Computed values

| compound | case | functional | d_avg(In–C) [Å] | shortest nonbonded H...H distance between molecules [Å] | intermolecular d_min(C···H) [Å] | shortest nonbonded C...C distance between molecules [Å] | intermolecular d_min(In···C) [Å] |
|---|---|---|---|---|---|---|---|
| solid In(tBu)3 | 4 formula units per primitive cell of the P21/c molecular crystal | rev-vdW-DF2 | 2.258 | 2.18 | 2.81 | 3.55 | 3.30 |